Simulation summary

Q: What does r²SCAN give for a substitutional rhodium impurity at the silicon site in zinc-blende SiC?
A: The r_min(Rh–C), charge state q = +1 is 1.98 Å, the off-center displacement of Rh (charge state +1) is 0.01 Å, the r_min(Rh–C), charge state q = 0 is 2.00 Å and the off-center displacement of Rh (charge state 0) is 0.01 Å.